DFT results

| Compound | Symmetry | Theory | Result |
|---|---|---|---|
| C$_2$H$_{12}$Cl$_6$N$_6$Sn | C2/c | r2SCAN+rVV10 | electron mass (at 17° from the normal to the bc plane) 1.1 m_e; electron mass (along b) 1.4 m_e; electron mass (at 17° from c) 1.6 m_e |
| Cs$_6$AgBr$_5$ | C2/m | r2SCAN+rVV10 | electron mass (along b) 1.4 m_e; electron mass (at 7° from [101]) 1.4 m_e; electron mass (at 7° from [10−1]) 1.8 m_e |
| FrZnVP6O18 | P1 | r2SCAN+U | electron mass (along a) 8.4 m_e |
| Ca$_2$ScPaN$_4$ | P2/m | r2SCAN | electron mass (along [101]) 0.37 m_e; electron mass (along b) 0.45 m_e; electron mass (at 2° from [10−1]) 1.9 m_e |
| K$_3$EuF$_7$ | Cm | r2SCAN | electron mass (at 11° from the normal to the bc plane) 35 m_e; electron mass (along b) 38 m_e; electron mass (at 11° from c) 43 m_e |
| ordered GaSe$_{0.5}$S$_{0.5}$ | P$\bar{3}$m1 | r2SCAN+rVV10 | electron mass (in the ab plane) 0.45 m_e; electron mass (along c) 0.80 m_e |
| CsNaVCl$_6$ | C2 | r2SCAN+U+rVV10 | electron mass (at 2° from the normal to the bc plane) 5.9 m_e; electron mass (along b) 8.3 m_e; electron mass (at 2° from c) 43 m_e |
| AgZrSi$_2$O$_7$ | C2 | r2SCAN | electron mass (at 5° from [101]) 3.5 m_e; electron mass (at 21° from c) 13 m_e |
| CaAsS3 | P21/c | r2SCAN | electron mass (at 22° from the normal to the bc plane) 1.0 m_e; electron mass (along b) 2.7 m_e; electron mass (at 2° from [10−1]) 7.7 m_e |
| Sr(ClO$_2$)$_2$ | Ccce | r2SCAN+rVV10 | electron mass (along a) 0.64 m_e; electron mass (along c) 0.64 m_e; electron mass (along b) 1.0 m_e |
| PtTiO$_4$ | I4$_1$md | r2SCAN | electron mass (in the ab plane) 1.1 m_e; electron mass (along c) 0.97 m_e |
| AsClF2 | Ama2 | r2SCAN+rVV10 | electron mass (along c) 0.78 m_e; electron mass (along b) 1.0 m_e; electron mass (along a) 1.1 m_e |